Computed values

crystal	symmetry	case	method	remark	result
Al₅In₂As₇	R3m	-	DFT (PBEsol)	-	E_form -0.35 eV/atom
ordered Cd₀.₂₅Zn₀.₇₅Se	P4̄m2	-	HSE06 hybrid DFT	-	mean atomic volume 24.5 Å³ per atom
Sn₃Rh₄Nb₄Sb	P4̄3m	-	MACE-MPA-0 (machine-learned potential)	-	bulk modulus 176 GPa
WMn₂Si	Ama2	-	HSE06 hybrid DFT	-	electronic density of states near the Fermi level (within about 0.4 eV) 0.523 states/eV per atom; Voigt–Reuss–Hill shear modulus 133.1 GPa; E_Hill 345.8 GPa; maximum zone-centre phonon frequency ω_max of the modelled cell 391.1 cm^-1; ν_VRH 0.299; longitudinal acoustic velocity (polycrystalline average) 6.455 km/s
TiSiC₂	R3m	-	r2SCAN meta-GGA	doubtful	direction-averaged hole mass mh (harmonic mean) 0.768 m0
HgPb₅Te₆	C2/m	-	HSE06 hybrid DFT	doubtful: it includes the strain energy of another functional's geometry	E_form -0.38 eV/atom
GaZnYMg	F4̄3m	lattice fixed to that of MgYAuGa	r2SCAN meta-GGA	-	frequency of the lowest Γ-point optical mode (negative values denote imaginary frequencies) 119.5 cm^-1; λ 0.296; mean free path of electrons at 300 K 12.71 nm
ZnNi₂CaSr	Imm2	lattice fixed to that of SrCaPd₂Zn	r2SCAN meta-GGA	-	frequency of the lowest Γ-point optical mode (negative values denote imaginary frequencies) 86.67 cm^-1